Calculated properties

Hg₂ZnCo₃Zr₃ (Amm2, no. 38) by MACE-MPA-0 (machine-learned potential) -> shear modulus (Hill average) 43.21 GPa, Young's modulus (Hill average) 116.5 GPa, highest zone-centre vibration of the computed cell 227.5 cm⁻¹, energy of mixing from ZrCoZn and ZrCoHg in the P-62m structure -16.54 meV/atom, Poisson's ratio (Hill average) 0.348, longitudinal speed of sound in a polycrystal 4.318 km/s
Mo2VSe5Te (Cm) by OFR2 (remark: doubtful: it includes the strain energy of another functional's geometry) -> formation energy -0.66 eV/atom
CaPt3Cu2 (P6/mmm), neutral Cu vacancy, 36-atom cell, from the pure elements by r²SCAN -> formation energy 0.97 eV
MgYAlGe2 (P3m1), (11-20) surface, 6.4 Å film by r²SCAN+SOC -> electron affinity 4.23 eV
Ni2Zn3Ge (Fd-3m), Mn substituting for Ni, 1 in 8 by r²SCAN -> substitution energy 0.83 eV
Rh2Pt9Au (P4/mmm), Co substituting for Rh, 1 in 4 by vdW-DF2 -> density of states within about 0.4 eV of the Fermi level 1.610 states/eV per atom, spin polarisation near the Fermi level -3.33 %, net spin moment of the cell 1.053 μB, largest spin moment on one atom 2.085 μB
Ga₂CuBa (Cmcm, no. 63), (001) facet, thickness t = 10.6 Å by r²SCAN -> density of states within about 0.2 eV of the Fermi level 0.425 states/eV per atom
Ti2Ni, (101) film, about 14 Å thick ({310} on the underlying cubic axes), with Zr for the outermost Ti by PBEsol -> work function 3.20 eV
In₂FeY₆ (P-62m, no. 189), Ga at the In position, sublattice concentration 1/6 by MACE-MPA-0 (machine-learned potential) -> substitution energy -0.11 eV
WC-type MoN (P-6m2), Br substituting for N, 12.5% Br by HISS -> density of states within about 0.4 eV of the Fermi level 0.259 states/eV per atom
VTa₇C₈ (P-1, no. 2), Si at the C position (site 4 of 4), sublattice concentration 1/16 by r²SCAN -> density of states within about 0.4 eV of the Fermi level 0.322 states/eV per atom
ordered Hf₂Ge₀.₅Si₀.₅ (I422, no. 97) by r²SCAN -> formation energy -0.75 eV/atom
HfTiTa2Ge2 (I4mm) by PBEsol -> elastic constant C33 330.8 GPa, elastic constant C44 66.09 GPa, Poisson's ratio (Hill average) 0.338
KNa2Ag3P2 (R-3m), Ni substituting for Ag, 1 in 12 by PBEsol (remark: doubtful: the moment doesn't fit the electron count, so bands are partly filled on this k-mesh) -> net spin moment of the cell 0.707 μB, largest spin moment on one atom 0.423 μB
InAlGa₆As₆Sb₂ (Pm, no. 6) by SCAN0 -> median energy of the optical transitions 5.170 eV
ordered In₀.₇₅Al₀.₂₅As (Cm, no. 8), Fe at the Al position (site 2 of 2), sublattice concentration 1/6 by DSH -> computed widest gap near the Fermi level 0.961 eV, computed gap between filled and empty levels 0.961 eV, net spin moment of the cell 5 μB, largest spin moment on one atom 4.258 μB
VAl12 (Im-3), Ge substituting for Al, 1 in 24 by r²SCAN -> substitution energy 0.11 eV
stannite-type SnCdCu₂Te₄, Ta at the Cd position, sublattice concentration 1/4 by HSE06 -> computed gap between filled and empty levels 0.000 eV
TiHf₂C₂ (C2/m, no. 12) by PBEsol -> volume 13.7 Å³/atom
AuTlS2 (P4/mbm), Ni substituting for Au, 1 in 8 by r²SCAN -> substitution energy -0.28 eV
Na₂H₄AlO₄Cl (P4/nmm, no. 129), N at the O position, sublattice concentration 1/16 by HSE06 -> computed gap between filled and empty levels 3.583 eV, net spin moment of the cell 1 μB, largest spin moment on one atom 0.595 μB
Nb₅Ta₈ (P-1, no. 2) by HSE03 -> density of states within about 0.4 eV of the Fermi level 1.148 states/eV per atom
ordered W₀.₅Mo₀.₅Se₂ (R3m, no. 160), neutral Se monovacancy (site 3 of 4), 24-atom cell, chemical potentials of the pure elements by LDA (remark: doubtful: it includes the strain energy of another functional's geometry) -> formation energy 3.35 eV
PtK₂H₄ (P4₂/mnm, no. 136), (100) facet, thickness t = 11.1 Å by PBEsol -> ionization potential 4.85 eV
Sr₆S₅Se (C2/m, no. 12), (010) facet, thickness t = 19.1 Å by PET-OMat-S (machine-learned potential) -> surface energy 0.82 J/m2
CrB-type nickel monoboride, Ga at the Ni position, sublattice concentration 1/12 by HSE06 -> density of states within about 0.4 eV of the Fermi level 0.239 states/eV per atom
Pt₄Zr₃Si₄ (Immm, no. 71), neutral interstitial B, 33-atom cell, chemical potentials of the pure elements by BEEF-vdW (remark: doubtful: it includes the strain energy of another functional's geometry) -> formation energy 2.19 eV
SnPt₂ (I4/mmm, no. 139), (100) facet, thickness t = 7.8 Å by r²SCAN+SOC -> work function 4.82 eV
Be₂RaP₂ (I4/mmm, no. 139), (100) facet, thickness t = 7.5 Å by r²SCAN+D3(BJ)-ATM -> ionization potential 4.14 eV
Mg3Cd3S2Se4 (P3m1), neutral Cd-on-Mg antisite (next to 3 S and 1 Se), 36-atom cell by HSE06 -> mean outward shift of the defect site's first shell of neighbours 0.074 Å, largest shift of a host atom 0.095 Å
SnCoLi₂S₄ (Pc, no. 7), Zn at the Li position (site 2 of 2), sublattice concentration 1/8 by N12 -> net spin moment of the cell 11 μB, largest spin moment on one atom 2.123 μB
CoLa₃ (Pnma, no. 62), (100) facet, thickness t = 10.4 Å by r²SCAN+SOC (remark: doubtful: it includes the strain energy of another functional's geometry) -> surface energy 0.94 J/m2